DFT results

compound	case	method	As-I distance (center to ligand) [Å]	I-As-I angle [degrees]
gaseous AsI2	name: arsenic diiodide	ωB97X-D3(BJ)	2.489	101